| compound | case | method | remark | result |
|---|---|---|---|---|
| Si0.5Ge0.5(100)-(2×1), with one Cl on each dimer atom | etch step (*Si)2SiCl2 + HCl(g) → (*Si)SiCl3 + *SiH (HCl breaking the Si-Si back bond; once the site has reacted with 1 Cl2), at the Si that starts bonded to Cl at 2.04, Cl at 2.06, Si at 2.33 and Si at 2.33 Å, whose 2.33 Å bond breaks, 1.22 nm² cell | r2SCAN+rVV10 | includes the strain of a crowded layer; its k-points omit Γ, so the gap may be too wide; one random arrangement of the alloy | E$_{HOMO}$ (slab, before reaction, vs. vacuum) -6.28 eV; position of the slab's lowest empty level prior to reaction, with the vacuum level set to zero -4.86 eV |
| bare AlN(10-10) | etch step *AlCl + Cl2(g) → *AlCl-Cl + Cl (on 1 Al), where Cl is shared with Al (Cl2 splitting its Cl-Cl bond; once the site has reacted with 1 Cl2), 0.93 nm² cell | r2SCAN+rVV10 | - | E$_{HOMO}$ (slab, before reaction, vs. vacuum) -6.11 eV; position of the slab's lowest empty level prior to reaction, with the vacuum level set to zero -3.40 eV |
| pristine (10$\bar{1}$0) facet of β-phase Si$_{3}$N$_{4}$ | etch step F2(g) → 2 F (each on 1 Si), with the surface's N-Si and N-Si and N-Si parted (F2 breaking its F-F bond), 1.32 nm² surface cell | r2SCAN+rVV10 | - | E$_{HOMO}$ (slab, before reaction, vs. vacuum) -5.13 eV; position of the slab's lowest empty level prior to reaction, with the vacuum level set to zero -3.27 eV; change in surface-normal dipole per cell with products adsorbed vs. the pre-reaction surface (outward positive) 0.04 e Å |
| (2×1) Si(100) with one hydrogen atom chemisorbed on each atom of the surface dimers | etch step (*Si)2(*SiH)SiH + F2(g) → (*Si)2SiHF + *SiHF (F2 breaking the Si-Si dimer bond; biaxially strained by -2%), 1.14 nm² surface cell | r2SCAN+rVV10 | its k-points omit Γ, so the gap may be too wide | E$_{HOMO}$ (slab, before reaction, vs. vacuum) -5.05 eV; position of the slab's lowest empty level prior to reaction, with the vacuum level set to zero -3.39 eV |
| amorphous SiO2 with 4.1 F per nm² | etch step (*O)2SiF2 + H2O(g) → (*O)SiF2(OH) + *OH (H2O breaking the Si-O back bond; once the site has reacted with 1 HF), at the Si that starts bonded to F at 1.56, F at 1.57, O at 1.60 and O at 1.60 Å, whose 1.60 Å bond breaks, 1.45 nm² cell | r2SCAN+rVV10 | one edge is a state of the slab's back; one patch of a glass that a learned potential made; one site of one small amorphous model; the surface is metastable, as it has a lower form | E$_{HOMO}$ (slab, before reaction, vs. vacuum) -8.84 eV; position of the slab's lowest empty level prior to reaction, with the vacuum level set to zero -2.33 eV |
| (0001) surface of α-Al$_{2}$O$_{3}$, hydroxylated with 15.3 bridging OH per nm² | reaction O-H* + TiI4 → O-TiI3* + HI (first ligand exchange), 1.37 nm² supercell | r2SCAN+rVV10 | - | pre-reaction HOMO level of the slab relative to E$_{vac}$ -5.57 eV; slab ε$_{LUMO}$ referenced to the vacuum level (before reaction) -0.60 eV; highest occupied level of the slab relative to the vacuum level after the reaction and removal of any gaseous product -6.33 eV; slab LUMO energy relative to vacuum after the reaction step (any gaseous product removed) -4.59 eV |
| Ge(111) with a monolayer of H (one on each outermost Ge atom) | etch step H(g) → H (on the site's neighbour Ge), with the surface's Ge-Ge parted (the first reaction of H• near the Ge-Ge back bond of (*Ge)3GeH), 1.25 nm² surface cell | r2SCAN+rVV10 | its k-points omit Γ, so the gap may be too wide | E$_{HOMO}$ (slab, before reaction, vs. vacuum) -4.69 eV; position of the slab's lowest empty level prior to reaction, with the vacuum level set to zero -3.21 eV |
| hydroxylated ZrO$_{2}$($\bar{1}$11) of the monoclinic phase, with 4.5 bridging OH groups per nm² | reaction O-Ti(OiPr)3* + H2O → O-Ti(OH)(OiPr)2* + iPrOH (co-reactant's ligand exchange; following O-H* + Ti(OiPr)4 → O-Ti(OiPr)3* + iPrOH; the grafted Ti is bonded to two O of the surface), 1.33 nm² supercell | r2SCAN+rVV10 | - | highest occupied level of the slab relative to the vacuum level after the reaction and removal of any gaseous product -6.20 eV; slab LUMO energy relative to vacuum after the reaction step (any gaseous product removed) -2.11 eV; difference in surface-normal dipole per cell, reacted surface without any gaseous product minus the step's starting surface (positive towards the vacuum) -0.11 e Å |